Computed values

r2SCAN run on Sr2Pd4Bi3As [P-4m2] finished: density = 8.92 g/cm³
r2SCAN run on Cu₃HoO₈Pb₂Sr₂ [P4/mmm] finished: density = 7.84 g/cm³
r2SCAN run on O₇Sc₂Te₂ [C2/c] finished: density = 4.53 g/cm³
r2SCAN run on BaMg₂Sn₂ [P4/nmm] finished: density = 4.81 g/cm³
r2SCAN run on F₁₁NaZnZr₂ [C2/m] finished: density = 3.74 g/cm³
r2SCAN run on N₅PmSm₄ [I4] (remark: 4f levels left out) finished: density = 8.36 g/cm³
r2SCAN run on O₁₂VY₆ [R3̄] finished: density = 5.17 g/cm³
r2SCAN run on Y4MgFe [C2/m] finished: density = 4.29 g/cm³
r2SCAN run on GaPtTi₆ [Pm3̄] finished: density = 7.16 g/cm³
r2SCAN run on AgAs₂BaCu [I4̄m2] finished: density = 6.93 g/cm³
r2SCAN run on HfZn3 [P63/mmc] (remark: elastically unstable) finished: density = 9.94 g/cm³
r2SCAN run on Ge₂HfO₇Sn [C2] finished: density = 6.18 g/cm³
r2SCAN run on O₁₅Sr₃Ta₅ [P4/mbm] finished: density = 7.63 g/cm³
r²SCAN+rVV10 run on AgInLa₂Te₅ [Cmc2₁] finished: density = 6.76 g/cm³
r²SCAN+U run on HfMnO₆Sr₂ [I4/m] finished: density = 6.83 g/cm³
r2SCAN run on Sc₂Se [Pnma] finished: density = 4.56 g/cm³
r2SCAN run on Ba₂CaO₈P₂ [C2/m] (remark: elastically unstable) finished: density = 3.76 g/cm³
r2SCAN run on copper(II) tantalate (CuTa₂O₆) [C2/m] finished: density = 8.00 g/cm³
r2SCAN run on CuNiPt₆ [P4/mmm] finished: density = 18.7 g/cm³
r2SCAN run on BiO₆SbW [C2] finished: density = 7.97 g/cm³
r2SCAN run on Ba₂Ga₂O₅ [Imma] finished: density = 6.31 g/cm³
r2SCAN run on B₂GaNi₈ [C2/m] finished: density = 8.49 g/cm³, bulk modulus (K) = 221 GPa
r2SCAN run on Ba₃O₉Pt₂Zr [P6₃/mmc] finished: density = 8.02 g/cm³
r2SCAN run on SrMnN3 [Cmcm] finished: density = 4.50 g/cm³